Calculated properties

Within AM05, BaYF5 (space group C2/c) is found to have a calculated largest energy gap near the Fermi level of 7.401 eV and a calculated energy gap between occupied and unoccupied states of 7.401 eV.
Tl2S2Te (space group Cmc21) was studied in mTASK (remark: doubtful), where its hole eff. mass (directional harmonic avg.) equals 0.935 m_0.
Within LDA, Ca2PbI6 (space group P-31m) is found to have a hole eff. mass (directional harmonic avg.) of 0.945 m_0, a Hill shear modulus of 9.25 GPa, an E_VRH of 23.90 GPa, a c11 of 35.53 GPa and a c12 of 11.79 GPa.
The (001) surface of NbMoSi (space group Pnma) (12.0 Å thick layer) was studied in HSE12s, where its calculated band gap equals 0.0 eV.
Neutral Cu on the U site in UAuCu4 (space group F-43m) (relative to the pure elements, supercell of 24 atoms) was studied in PBEsol (remark: not the ground state), where its formation energy E_f equals 0.8 eV.
The (110) surface of PdSn (space group Pnma) (5.0 Å thick layer) was studied in r2SCAN (remark: doubtful), where its near-Fermi-level density of states (DOS, window half-width ≈ 0.2 eV) equals 0.313 states/eV per atom.
Within HSE06, a C-for-N substitution in Hf3GaN2 (space group P63/mmc) (site fraction 1/16) is found to have a substitution energy E_sub of 1.2 eV.
A neutral O interstitial in La2BiO5 (space group C2) (32-atom cell, from the pure elements) was studied in SevenNet-0 (machine-learned potential), where its formation energy E_f equals -0.6 eV.